DFT results

Task: estimate the hybrid DFT (HSE06) result for the Mg_{Si}-V_{O} complex in quartz (silica) [P3₂21] (charge +1, spin 1/2, about C1 symmetry, nucleus: O with 2 Si at 1.59 to 1.61 Å, 2.56 Å from the atom with the most spin) (remark: HSE06, which gave the structure, may spread the hole too far).
Answer: ¹⁷O isotropic hyperfine coupling constant -5.68 MHz, ¹⁷O dipolar hyperfine coupling T (A∥ = a_iso + 2T) -6.22 MHz, ¹⁷O NQCC -4.99 MHz, asymmetry parameter of the electric-field-gradient (EFG) tensor 0.19, integrated spin magnetization in the atom's Voronoi volume 0.031 electrons and local s-channel spin population (PAW-sphere projection) 0.001 electrons

Q: What does r²SCAN on HSE06 geometries give for the Cᵢ defect in monoclinic hafnium oxide [P2₁/c] (charge +3, spin 1/2, about C1 symmetry, nucleus: O with 4 Hf at 2.10 to 2.26 Å, 3.01 Å from the atom with the most spin) (remark: this charge is never the stable one; in a test radical the isotropic part was over 25% off the all-electron value)?
A: The ¹⁷O isotropic hyperfine coupling constant is -6.04 MHz and the ¹⁷O dipolar hyperfine coupling T (A∥ = a_iso + 2T) is -2.99 MHz.